* CdZn$_{3}$S$_{3}$Se (P3m1, #156), (0001)-plane biaxial strain: +4.5%: PBEsol perpendicular strain ε$_{⊥}$ along the (0001) normal -2.918 %
* GeBi2Sb2Te7 (P-3m1), +2% biaxial strain in the (0001) plane: rev-vdW-DF2 perpendicular strain ε$_{⊥}$ along the (0001) normal -2.178 %
* AgCrSeTe (R3m, #160), (0001)-plane biaxial strain: +3%: PBEsol perpendicular strain ε$_{⊥}$ along the (0001) normal -2.134 %
* In$_{2}$Ga$_{2}$AlSb$_{5}$ (R3m, #160), (0001)-plane biaxial strain: +1.5%: PBE perpendicular strain ε$_{⊥}$ along the (0001) normal -0.795 %